First-principles data

formula & symmetry & theory & V/N [Å^3/atom] \\
\hline
IrBe & Pm-3m, cubic & DFT (r2SCAN) & 11 \\
MnFeSi & P3m1 & DFT (r2SCAN) & 11 \\